When Ba2ZrPbO6 in P4/mmm is calculated with HSE06, the computed Eg is 1.65 eV.
We ran DD-RSH-CAM on C6H18Cr2N12 in R-3 (at 1 GPa) and found that its computed Eg is 7.88 eV.
When GaNbO4 in Cmmm is calculated with HSE06, the computed Eg is 3.20 eV.
We ran PBEsol on Mg3TeSe2 in Immm (under biaxial strain of -1% in the (010) plane) and found that its computed Eg is 0.77 eV.